DFT results

Formula	Case	Theory	Remark	Result
Sn_Zn with added H near the a-Al2O3/a-InGaZn4O7 interface	in the amorphous InGaZn4O7, 2.3 Å away from interface 1	r²SCAN	one site in one model; not checked against measurements	reaction energy for defect passivation using H2 molecules as source or sink of atoms, Fermi level at the middle of the amorphous InGaZn4O7 band gap (exothermic negative) -0.87 eV
thermal ALD of TiAl on Al-terminated γ-TiAl(110) from Ti(N(CH3)2)2Cl2, then Al(CH3)2Cl, then H2	doses: 10 Pa for 2 s then 100 Pa for 10 s then 100 Pa for 10 s, with 5 s purges	a mean-field microkinetic model on RPBE//rev-vdW-DF2 (worse than guessing on published processes)	this model missed its lab check; growth from the precursor alone may be false; the model has no sink for the precursor's carbon, so any that stays limits growth; saturation is unsure, as dense layers rebuild the surface; no growth of TiAl, with solid C favoured; that may be false, as this functional puts deposition too far uphill; not yet steady	net GPC (Al, 400 °C) 0.00 atoms/nm²; net GPC (Ti, 400 °C) 0.00 atoms/nm²
dissociative ionization of gas-phase AlI2 by electron impact to give AlI⁺ + I + 2e⁻	-	CCSD(T)//ωB97X-D3(BJ)	not checked against measurements	reaction threshold energy from thermochemistry at 0 K 10.31 eV
bare Mo(110)	reaction MoCp2H2 → MoH(C5H5)2* + H* (MoCp2H2 = bis(cyclopentadienyl)dihydridomolybdenum) at a full inhibitor layer of acetylacetone (enol) (bound by Hacac → C5H7O2* + ½ H2; 3.3 per nm²), 1.54 nm² cell	rev-vdW-DF2//r2SCAN+rVV10	not checked against measurements; a structure isn't fully relaxed; the top may be a constrained point on the way into the layer	transition-state energy relative to the separated reactants 5.53 eV; increase in TS energy caused by the inhibitor, relative to the uninhibited surface, each at its best site 8.44 eV
a-InGaZnO4 at a low density of 4.75 g/cm³	Ga atom (bonded to 4 O; 3.00 Å from the defect) at an O vacancy holding one H (charge -1; as H on metal; the missing O was bonded to 1 In, 1 Ga and 1 Zn; nearest metals In at 2.0 Å, Zn at 2.0 Å, Ga at 2.0 Å, Ga at 3.0 Å and Zn at 3.7 Å)	LAK on r2SCAN geometries	such values missed their lab check; a learned potential made the glass; it may ionize in a larger cell; metals trap two of the electrons, and in HSE06 such forms are almost never as stable as charge +1	⁷¹Ga C_Q -13.7 MHz
AlN	-	optB88-vdW//rev-vdW-DF2	not checked against measurements	harmonic formation enthalpy at 298 K relative to solid Al and gaseous N2 at 1 bar -1.646 eV/atom
gas-phase reaction [GaCl2(SMe)]2 → 2 GaCl2(SMe)	-	PBE0-D3(BJ)	not checked against measurements	ΔH_diss(298 K) 164.9 kJ mol⁻¹; entropy change of the reaction at 298 K and 1 bar 207 J/(mol K)
elementary step Ni(CH2CHCH2)2* + * → Ni(CH2CHCH2)* + CH2CHCH2* on Si-terminated NiSi2(111)	-	RPBE//rev-vdW-DF2	this method puts whole depositions too far uphill	ΔE_r (each adsorbed species calculated separately) -0.61 eV
180° domain wall of (010) orientation in ZrO2 in its polar orthorhombic Pca2_1 structure	Pbca-like wall (tetragonal pattern reversed, polar layers in register), -3% biaxial strain across the polar axis	HSE06 on r2SCAN+rVV10 geometries	not checked against measurements	calculated electronic band gap (of a single domain, on the supercell's k-mesh) 5.44 eV; calculated electronic band gap (with the walls, on the supercell's k-mesh) 5.41 eV; ΔE_VBM relative to a single domain -0.01 eV; ΔE_c relative to a single domain -0.04 eV
Cl-covered Si(001)-2×1	reaction GeH2(g) + Cl* → GeH2Cl* (insertion in a surface bond) at a surface Ge atom next to Ge, cell cross-section 2.36 nm² parallel to the surface	transition-state theory on ωB97M-V//r2SCAN+rVV10 with a CCSD(T) cluster correction	not checked against measurements; a barrierless path may exist	common logarithm of the rate constant in s⁻¹ for the adsorbed reactant to cross the barrier at 800 °C 11.8; common logarithm of the rate constant in s⁻¹ for the adsorbed reactant to cross the barrier at 1000 °C 11.9
InMe3 adsorbed on Si(111), with one Cl on each top Si atom	0.87 intact molecules per nm²	RPBE-D3//r2SCAN+rVV10	not checked against measurements; at best metastable, as a reacted form is lower in r2SCAN+rVV10	energy of adsorption, negative when adsorption is favorable -0.41 eV
SiH2I2/NiSi(010), clean surface, Pnma setting (b shortest)	coverage 0.89 per nm², reacted: split into SiH2 (on Ni and Si), I (on Ni) and I (on Si), 2 I-Si bonds opened	r2SCAN+rVV10	not checked against measurements; the thin slab distorts; the surface is metastable, as it has a lower form; other products may be lower	adsorption energy of the reacted state relative to the gas-phase molecule (negative if exothermic) -3.16 eV